DFT results

Cu2NiWS6 in P21 by r²SCAN+rVV10 -> largest atomic moment 1.14 μB, magnetisation 0.00 T, size of the spin polarisation at Fermi level 0.00 %
H2Si2O3 in P321 by DFT (r2SCAN) -> bulk modulus 10 GPa
AlIrO3 in Pc by DFT (r2SCAN) -> density 9.10 g/cm³, energy above competing phases 97 meV/atom, cohesive energy 5.83 eV/atom, states at Fermi level 0.25 per eV per atom
SnNbF6 in C2/m by r²SCAN+rVV10 -> largest atomic moment 0.52 μB, magnetisation 0.00 T, lead of parallel spins over the best other order -5 meV per magnetic atom
BaSr3Pt5 in Pbcm by DFT (r2SCAN) -> density 9.87 g/cm³, energy above competing phases 9 meV/atom, cohesive energy 4.90 eV/atom, states at Fermi level 0.31 per eV per atom
CoGaGe2 in I4/mmm by DFT (r2SCAN) -> formation energy 0.16 eV/atom
Y2CrCo3 in R-3m, double counting: fixed, bands: pbesol, kelvin: 600 by PBEsol+DMFT at 600 K with a fixed double counting, paramagnetic -> paramagnet's gap by DMFT 0.0 eV, mass enhancement by DMFT 1.56, electronic heat capacity coefficient γ by DMFT, per formula unit 18.7 mJ/(mol K²), paramagnet's largest lasting local moment along one axis by DMFT 0.99 μB, largest instantaneous local moment along one axis by DMFT 2.32 μB
CoRhBi3 in Cmmm by DFT-LDA -> shear modulus 18 GPa, Young's modulus 50 GPa
rutile-type TeO2 by DFT (r2SCAN) -> density 6.10 g/cm³, cohesive energy 3.37 eV/atom, states at Fermi level 0.026 per eV per atom; vs measured: TeO2 (P41212): cohesive energy 241.8 kcal/mol; TeO2 (phase not stated): density 5.91 g/cm³ (one of two forms listed, form not named)
GaSiSb in R-3m by r²SCAN+rVV10 -> density 4.76 g/cm³, energy above competing phases 157 meV/atom, cohesive energy 3.53 eV/atom, states at Fermi level 0.02 per eV per atom
TlCuFe2Se2S2 in Ccc2 by DFT (r2SCAN) -> volume 25.3 Å³/atom
TlFeCO4 in P4/nmm by r²SCAN+U -> largest atomic moment 3.74 μB, magnetisation 0.00 T, lead of parallel spins over the best other order -13 meV per magnetic atom